Simulation summary

Calculations on YPdSi3 (space group I4mm) with r2SCAN yield an average volume per atom of 17 Å3/atom.